First-principles data

Ge2SiC (Cm) (+3% uniaxial strain along [001]) was studied in vdW-DF-cx, where its calculated band gap equals 0.0 eV.
Within PBE+D3(BJ), HfS₃ (P2₁/m) (-3% strain along [001], no Poisson relaxation) is found to have an energy relative to the unstrained cell of 3.996 meV/atom and a uniaxial stress, positive in tension of -2.163 GPa.
TaMn₃Zn₄ (Cmmm) (+0.75% isotropic strain within the (100) plane) was studied in PET-OMat-S (machine-learned potential), where its volume equals 14 Å³/atom.
YSc₂InN₄ (I4̄m2) was studied in PET-OMat-S (machine-learned potential), where its volume equals 13 Å³/atom.
MgCdAl4O8 (F-43m) (-3% biaxial strain in the (001) plane) was studied in PBE, where its energy relative to the unstrained cell equals 12.96 meV/atom and its mean in-plane stress, positive in tension equals -6.694 GPa.
Within GFN1-xTB (tight binding), Si3Ge5 (P3m1) is found to have a volume of 23 Å³/atom.
Within PBE, K₂LiCoP₂ (Ibam) is found to have a net magnetic moment of 0.0 μB/atom.
Within LDA, SrCaPt₃O₈ (R3m) is found to have a hole mass (harmonic mean over directions) of 2.544 m_e.